First-principles data

According to revTPSS, N5 Ta2 W3 (Cm) (biaxially strained by +3% in the (010) plane) has an average DOS within approximately ±0.2 eV of the Fermi level of 0.445 states/eV per atom. According to PBE, Al2 Ni1 Ru1 (P4/mmm) (biaxially strained by +1.5% in the (001) plane) has an average DOS within approximately ±0.2 eV of the Fermi level of 0.346 states/eV per atom, an average v<sub>F</sub> of 5.344 10⁵ m/s, a strain energy per atom of 5.632 meV/atom and a mean in-plane normal stress in the tension-positive convention of 4.632 GPa. According to optB86b-vdW, Co2 Pt3 Rh1 (P4/mmm) (+1% [100] uniaxial strain) has an average DOS within approximately ±0.2 eV of the Fermi level of 1.409 states/eV per atom, a DOS spin polarization near E<sub>F</sub> of -17.56 % and a maximum atom-resolved spin moment of 1.894 Bohr magnetons. According to PBE, Al2 Co1 (P-3m1) (P = 2 GPa) has an average DOS within approximately ±0.2 eV of the Fermi level of 0.586 states/eV per atom, a DOS spin polarization near E<sub>F</sub> of -4.17 % and a maximum atom-resolved spin moment of 0.487 Bohr magnetons.